1. a-HfO2 slab with 6.7 surface OH per nm², reaction InCp → In* + C5H5* (InCp = (cyclopentadienyl)indium), in-plane cell area 1.19 nm², pressure of the gas 10 Pa: transition-state theory on ωB97M-V//r2SCAN+rVV10 (remark: r2SCAN+rVV10 missed its lab check on sticking probabilities; one patch of a glass that a learned potential made; with estimated vibrations) log10[k(250 °C)/s⁻¹] for the adsorbed precursor state reacting 5.8